Calculated properties

We ran optB88-vdW on CdInGaSiO6 (space group R3, rhombohedral) and found that its electron band mass is 0.20 m_e.

When NbPt3 (space group P6_3/mmc, hexagonal) is calculated with PBEsol, the ρ(300 K) is 43.3 micro-ohm cm.

When Ti3Co4Zn (space group R-3m) is calculated with PBEsol, the compression modulus is 188 GPa.

We ran HSE06 on ZrIrZnIn (space group F-43m, cubic) (+2% strain along the [110] axis, no transverse cell relaxation) and found that its ΔE vs. the undeformed cell is 5.065 meV per atom and its σ (uniaxial, tension positive) is 4.510 GPa.

When Cs4Cu4Te3Se (space group Cm, monoclinic) (-3% [100] uniaxial strain) is calculated with PBEsol+D3, the ΔE vs. the undeformed cell is 2.190 meV per atom and the σ (uniaxial, tension positive) is -0.596 GPa.

We ran r2SCAN+D3(BJ) on AuCuIn2S4 (space group I-4, tetragonal) and found that its volume is 22.3 Å^3/atom.

We ran PET-MAD-S 1.6 (machine-learned potential) on V3Ru (space group Fm-3m, cubic) and found that its volume is 13.3 Å^3/atom.

We ran mBEEF on RhAlI6 (space group C2, monoclinic) (remark: doubtful: it includes the strain energy of another functional's geometry) and found that its heat of formation is -0.66 eV per atom.

When Al4Se5S (space group P1, triclinic) is calculated with PET-OMAD-S+D3(BJ) (machine-learned potential), the compression modulus is 40 GPa.

We ran r2SCAN on Sr2TiAlO6 (space group Fm-3m, cubic) and found that its compression modulus is 178 GPa.

When Lu2IClBr4 (space group P1, triclinic) is calculated with r2SCAN+D3(BJ), the computed band gap is 3.99 eV.

We ran PBEsol on KNaBaSn (space group F-43m) (remark: doubtful) and found that its electron band mass is 0.27 m_e.